formula  space group  case  functional  remark  surface energy per unit area [J/m2]
TiV2Ir (110) surface  F-43m  8.5-Å-thick slab  DFT (r2SCAN)  -  2.8
ZrNi4P2  P42/mnm  (001) surface, 3.5 Å film  DFT (LDA)  doubtful: it includes the strain energy of another functional's geometry  2.4
Mn5Ga6  Immm  (010) surface, 9.2 Å film  BEEF-vdW  doubtful: it includes the strain energy of another functional's geometry  1.5
YRu2Ge2  I4/mmm  (100) surface, 4.2 Å film  DFT-PBEsol  -  2.0
In2PAs (100) surface  Pmn2_1  8.5-Å-thick slab  r2SCAN+SOC  doubtful: it includes the strain energy of another functional's geometry  0.6
δ-TiH2 (111) surface  Fm-3m  15.2-Å-thick slab  MACE-MPA-0 (machine-learned potential)  -  1.4
Pd3CuIn2 (110) surface  P4/mmm  6.9-Å-thick slab  PET-MAD-S 1.6 (machine-learned potential)  -  1.0
HfRuNiSi2 (100) surface  I-4m2  5.7-Å-thick slab  MACE-MPA-0 (machine-learned potential)  -  2.0
BaMgBi2  P4/nmm  (100) surface, 7.0 Å film  MACE-MPA-0 (machine-learned potential)  -  0.5
Cs2PbCl2Br2 (100) surface  I4/mmm  8.4-Å-thick slab  PET-OMAD-S (machine-learned potential)  -  0.1
RhIn2  Fm-3m  (110) surface, 11.1 Å film  DFT (LDA)  -  1.2
YPd3Au4 (010) surface  Immm  10.3-Å-thick slab  hybrid DFT (HSE06)  doubtful: it includes the strain energy of another functional's geometry  1.2
Pd2Ni6N (111) surface  Fm-3m  8.4-Å-thick slab  DFT (r2SCAN)  -  1.9
MgZrN2  I41/amd  (101) surface, 8.0 Å film  DFT (r2SCAN)  -  1.7
InSn  Pmmn  (001) surface, 20.1 Å film  r2SCAN+SOC  -  0.4
Mg4Ag5Zn (110) surface  P4/mmm  6.9-Å-thick slab  DFT (r2SCAN)  -  0.9
Hf3MnIr2 (110) surface  P4/mmm  4.6-Å-thick slab  hybrid DFT (HSE06)  doubtful: it includes the strain energy of another functional's geometry  1.5
MgHfPtZn  F-43m  (110) surface, 9.1 Å film  DFT-PBEsol  -  1.6
Zr5Zn4Ga (110) surface  P4/mmm  8.7-Å-thick slab  hybrid DFT (HSE06)  doubtful: it includes the strain energy of another functional's geometry  1.7
La2Ni3Ge (11-20) surface  P-6m2  8.2-Å-thick slab  HISS  doubtful: it includes the strain energy of another functional's geometry  1.3
LaPdGeP (100) surface  P4/nmm  10.4-Å-thick slab  hybrid DFT (HSE06)  doubtful: it includes the strain energy of another functional's geometry  1.2
HfPd4Al3 (11-20) surface  R-3m  8.8-Å-thick slab  hybrid DFT (HSE06)  doubtful: it includes the strain energy of another functional's geometry  1.4
AuHgS (001) surface  C2/m  12.9-Å-thick slab  DFT (r2SCAN)  -  0.7
Mg5Pt3 (101) surface  I4/mcm  7.0-Å-thick slab  DFT (r2SCAN)  -  1.1
CaMgYZn (110) surface  P4mm  10.1-Å-thick slab  r2SCAN+SOC  doubtful: it includes the strain energy of another functional's geometry  0.8
Pd2Se3 (010) surface  Pbcn  6.5-Å-thick slab  hybrid DFT (HSE06)  doubtful: it includes the strain energy of another functional's geometry  0.5
HfTiGe (001) surface  I4/mmm  22.1-Å-thick slab  DFT (LDA)  doubtful: it includes the strain energy of another functional's geometry  2.0
La3RhSe2 (001) surface  I4/mmm  8.9-Å-thick slab  hybrid DFT (HSE06)  doubtful: it includes the strain energy of another functional's geometry  0.3
AuIn  P63/mmc  (10-10) surface, 11.2 Å film  DFT-PBEsol  -  0.7
VMo4Ir5  P4/mmm  (101) surface, 10.8 Å film  hybrid DFT (HSE06)  doubtful: it includes the strain energy of another functional's geometry  3.3
Tl2Te3  C2/c  (010) surface, 6.5 Å film  DFT (r2SCAN)  -  0.2
AgAl3 (101) surface  P4/nmm  11.3-Å-thick slab  DFT (r2SCAN)  -  0.9